Computed values

| Compound | Symmetry | Case | Theory | Result |
|---|---|---|---|---|
| GeSiO4 | #109 | - | DFT-PBEsol | formation energy per atom -2.22 eV per atom |
| (100)-oriented hafnium titanate surface | #113 | 9.3 Å slab | DFT-PBE | electron affinity 4.62 eV |
| BiSbI6 | #146 | - | MACE-MPA-0+D3(BJ) (machine-learned potential) | volume per atom 40.8 Å³ per atom |
| Sb2STe2 | R3m | As substituting for Te (6-fold site), 1 in 14 | PET-OMat-S+D3(BJ) (machine-learned potential) | ΔE_sub 0.53 eV |
| MgZnSi2N4 | Pc | neutral N vacancy (site 4 of 4), 32-atom cell | DFT-PBE | M_tot per cell 0.999 μB; max. atomic spin moment ms 0.159 μB |
| In3P2As | I-4m2 | (100) surface, 6.4 Å film | SevenNet-l3i5 (machine-learned potential) | surface formation energy 0.54 J/m^2 |
| IrSbTe | Pca21 | - | DFT-PBEsol | volume per atom 22.0 Å³ per atom |
| YGa2 | #191 | - | RPBE | electronic density of states near the Fermi level (within about 0.4 eV) 0.408 states/eV per atom |